Simulation summary

At the HSE06 level, Cs1 O4 Rb2 Re1 (space group I4̄, tetragonal) shows a lowest q = 0 optical phonon frequency ν_opt (minus sign if imaginary) of 47.81 1/cm.
At the HSE06+D3 level, SnCl3Br (space group Pmn21) (at 1.5 GPa) shows a lowest q = 0 optical phonon frequency ν_opt (minus sign if imaginary) of 35.63 1/cm.